Simulation summary

When K2Li2ZrS4 [C2/m] is calculated with DFT-r2SCAN, the V/N is 22 Å^3/atom.